Computed values

rhombohedral CdInAsS (No. 160) by AM05 → heat of formation -0.38 eV/atom
hexagonal ZrNi6Si4 (No. 187) by MACE-MPA-0 (machine-learned potential) → heat of formation -0.67 eV/atom